First-principles data

With HSEsol, we obtain for RbKOsO2F4 (space group Cm) (at 16 GPa) a theoretical direct band gap of 3.081 eV.